DFT results

C₂₂H₁₆AgN₂O₈S₈ in P1̄, no. 2 / r²SCAN+rVV10 / volume 11.4 Å³/atom
As2 O8 W1 in C2/m, no. 12 / r²SCAN+rVV10 / formation energy -1.58 eV/atom
TiS2 in P63/mmc / r²SCAN+rVV10 / field gradient Vzz (Ti) -1.66 ×10²¹ V/m² / field gradient's asymmetry (Ti) 0.00 / quadrupole coupling size (Ti) 9.89 MHz / highest NQR line (Ti) 2.12 MHz / field gradient Vzz (S) -1.28 ×10²¹ V/m² / field gradient's asymmetry (S) 0.00
C12H8FeN2 in P21/m, 57Fe Mössbauer spectrum / r²SCAN+rVV10 / isomer shift against α-iron (Fe) 0.40 mm/s / quadrupole splitting (Fe) 1.72 mm/s / field gradient Vzz (Fe) 10.3 ×10²¹ V/m² / field gradient's asymmetry (Fe) 0.09
Pd3Ge in Pm-3m / DFT (r2SCAN) / elastic constant (C11) 227 GPa / elastic constant (C12) 153 GPa / elastic constant (C44) 72.5 GPa
B2 Mn5 P1 in I4/mcm, no. 140 / DFT (r2SCAN) / bulk modulus 184 GPa
Hf1 Mg1 Sc4 in P4/mmm, no. 123 / DFT (r2SCAN) / log moment slope with log volume 0.91 / hydrostatic bulk modulus 59.5 GPa
H6 N1 O2 P1 in Cmme, no. 67 / r²SCAN+rVV10 / electron mass (along a) 0.35 m_e / electron mass (along b) 2.6 m_e / electron mass (along c) 3.5 m_e
Au5 Cs7 H2 in Immm, no. 71 / DFT (r2SCAN) / interband ε2 (0.5 eV) 13 / interband ε2 (0.75 eV) 7.8 / interband ε2 (1 eV) 7.1 / interband ε2 (1.25 eV) 2.8 / interband ε2 (1.5 eV) 1.8 / interband ε2 (2 eV) 1.3
Ac1 Ag2 B1 Se4 in I222, no. 23 / hybrid DFT (HSE06) / calculated least direct gap 0.88 eV / calculated band gap with spin-orbit coupling 0.88 eV / calculated least direct gap with spin-orbit coupling 0.88 eV
Ce1 H2 Pb1 Rh1 in P6₃/mmc, no. 194 / DFT (r2SCAN) / volume 15.7 Å³/atom
Cl8 Mn1 Na2 Np1 in P2/m, no. 10 / r²SCAN+U / mean Bader charge (Na) 0.89 e / mean Bader charge (Mn) 1.47 e / mean Bader charge (Np) 2.38 e / mean Bader charge (Cl) -0.70 e
In5 Y3 in Cmcm, no. 63 / DFT (r2SCAN) / resistivity times mean free path along worst axis 30.7 ×10⁻¹⁶ Ω m²
Ag2 Al3 Y2 in C2/m, no. 12 / DFT (r2SCAN) / mean Bader basin volume (Y) 16.9 Å³ / mean Bader basin volume (Ag) 27.8 Å³ / mean Bader basin volume (Al) 18.0 Å³
Li2 S3 Sn1 in C2/c, no. 15 / r²SCAN shifted to the HSE06 gap / refractive index at long wavelengths 2.47 / electronic permittivity 6.12 / refractive index at 589 nm 2.64 / birefringence at long wavelengths 0.054 / birefringence at 589 nm 0.064 / onset of direct absorption at 1 per μm 2.76 eV
Ti2TaC2 in C2/c / DFT (r2SCAN) / plasma frequency 3.98 eV / rms Fermi velocity 4.36 ×10⁵ m/s / resistivity times mean free path 14.1 ×10⁻¹⁶ Ω m² / lowest plasma frequency 3.19 eV / highest plasma frequency 4.64 eV / resistivity times mean free path along best axis 10.9 ×10⁻¹⁶ Ω m²
As1 N1 Nb3 in Cmcm, no. 63 / DFT (r2SCAN) / nearest neighbours (Nb–N) 2.10 Å / nearest neighbours (Nb–As) 2.66 Å
Cl6 Na1 Ti1 Tl1 in P312, no. 149 / r²SCAN+rVV10 / quadrupole coupling size (Cl) 18.2 MHz / highest NQR line (Cl) 9.15 MHz
Ge4 In2 Sr3 in C2/m, no. 12 / hybrid DFT (HSE06) / calculated band gap with spin-orbit coupling 0.00 eV
Ir1 N1 Si1 Sr1 in P4/nmm, no. 129 / DFT (r2SCAN) / shear modulus 68.7 GPa / Young's modulus 176 GPa / Poisson ratio 0.28 / density 7.89 g/cm³ / hydrostatic bulk modulus 132 GPa / universal anisotropy index 0.26
Pt1 Sb1 Sn1 in P2/m, no. 10 / DFT (r2SCAN) / states at the Fermi level 0.46 per eV per atom
CsAlS3 in Cc / r²SCAN+rVV10 / quadrupole coupling size (Al) 3.35 MHz / highest NQR line (Al) 0.920 MHz
Ag4 F10 Pu1 in I4/m, no. 87 / r²SCAN+U / states at the Fermi level per eV per atom of its element (Ag 4d) 1.18 / states at the Fermi level per eV per atom of its element (Pu 6d) 0.020 / states at the Fermi level per eV per atom of its element (Pu 5f) 0.11 / states at the Fermi level per eV per atom of its element (F 2p) 0.21
Hf6WZn5 in Cmmm / DFT (r2SCAN) / electrons per atom (filled shells, Hf 5d) 3.4 / band centre from the Fermi level (filled shells, Hf 5d) -1.89 eV / electrons per atom (filled shells, W 5d) 5.3 / band centre from the Fermi level (filled shells, W 5d) -1.58 eV / electrons per atom (filled shells, Zn 3d) 9.9 / band centre from the Fermi level (filled shells, Zn 3d) -7.22 eV